Computed values

(111)-oriented L12 Fe3Ni surface [Pm-3m], film thickness 4.0 Å by PET-OMat-S (machine-learned potential) → surface energy per unit area 2.20 J m-2
MgMn2O8, 2D sheet by mTASK → CBM depth below vacuum 6.38 eV
SrPbCuO3 [C2/c] by r2SCAN meta-GGA → mean nearest-neighbour (NN) distance of strontium for a coordination number of 7 2.607 Å, mean nearest-neighbour (NN) distance of lead for a coordination number of 7 2.620 Å
Sc2ZrS3 [P63/mmc] by HISS → electronic density of states near the Fermi level (within about 0.4 eV) 0.321 states/eV per atom
LTO lanthanum cuprate, Bi at the Cu position (BiCu), 1-in-4 replacement by MACE-MPA-0 (machine-learned potential) → substitution energy E_sub 0.70 eV
ZrRu2Si2, (100)-oriented film, film thickness ~8 Å, plane indexed on the ordered lattice, Co replacing the outermost Ru atoms by DFT (PBEsol) → electronic density of states near the Fermi level (within about 0.2 eV) 0.688 states/eV per atom
La2CuNiRu2Ge4 [C222] by r2SCAN+rVV10 → electronic density of states near the Fermi level (within about 0.4 eV) 0.656 states/eV per atom, mixing energy relative to LaNiRuGe2 and LaCuRuGe2 in the I-4m2 structure 0.413 meV/atom
Au9AgIn2 [P4/mmm], Ni at the Au position (NiAu) (site 2 of 4), 1-in-18 replacement by r2SCAN+rVV10 (remark: doubtful: it includes the strain energy of another functional's geometry) → substitution energy E_sub 0.22 eV
Sn2NiF6 [P-3], 2D sheet, N = 2 layers by TASK → CBM depth below vacuum 3.87 eV
CeO [Fm-3m] by DFT-LDA (remark: doubtful: it includes the strain energy of another functional's geometry) → ΔHf -3.16 eV/atom
Nb2Au [P4/nmm] by PBEsol+DMFT → long-time d-shell moment in the paramagnet (maximum over sites) 0.140 μB, largest instantaneous d-shell magnetic moment 1.771 μB, quasiparticle mass enhancement 1.115
(001)-oriented PbF3 surface [Fm-3m], film thickness 13.5 Å by r2SCAN+rVV10+SOC → calculated bandgap 2.16 eV